1. InGaZnO4 in the amorphous state, O atom (bonded to 2 In and 2 Zn; 3.57 Å from the defect) at an O vacancy holding one H (charge +1; as H on metal; the missing O was bonded to 3 In and 1 Zn; nearest metals Zn at 1.8 Å, In at 2.1 Å, In at 2.4 Å, In at 2.5 Å and Ga at 3.6 Å): DFT-r2SCAN (remark: such values missed their lab check; a learned potential made the glass) quadrupole coupling C_Q of ¹⁷O 3.26 MHz, field-gradient asymmetry η 0.79